DFT results

At the LDA on r2SCAN+rVV10 geometries level, a substrate-free HfO2 film 6 cation layers thick, cut parallel to the (101) plane of the tetragonal P42/nmc crystal (indexed on a 3.6 × 3.6 × 5.2 Å cell, with 2 H2O taken up on each face, doped with 1 Al for Hf and 1 interstitial H per 45 Å² cell, dopants in the second cation layer at the face with the lower vacuum level before doping) (remark: not checked against measurements; the doped film is only metastable) shows an energy of solution of aluminum from corundum and H2O, forming monoclinic HfO2 of 0.661 eV per Al.